elementary step CHCCHCHCCH* + * → CHCCHCHCC* + H* on Rh(100) by harmonic transition-state theory on r²SCAN+rVV10//rev-vdW-DF2 (remark: the same calculation in rev-vdW-DF2 missed its lab check on barriers) -> log10 of the forward rate constant in s⁻¹ at 200 °C 6.8, log10 of the forward rate constant in s⁻¹ at 300 °C 7.9, log10 of the forward rate constant in s⁻¹ at 400 °C 8.8, log10(k$_{rev}$/s⁻¹) at 300 °C, per site at unit coverages 6.3, log₁₀ of the surface reaction probability per collision from the gas phase at 300 °C 0.0
elementary step *HF → *F + *H on the Al-terminated (10$\bar{1}$1) surface of Ni$_2$Al$_3$ by harmonic transition-state theory on RPBE//rev-vdW-DF2 -> log10 of the forward rate constant in s⁻¹ at 200 °C 12.1, log10 of the forward rate constant in s⁻¹ at 300 °C 12.1, log10 of the forward rate constant in s⁻¹ at 400 °C 12.1, log10(k$_{rev}$/s⁻¹) at 300 °C, per site at unit coverages -5.9, log₁₀ of the surface reaction probability per collision from the gas phase at 300 °C -1.2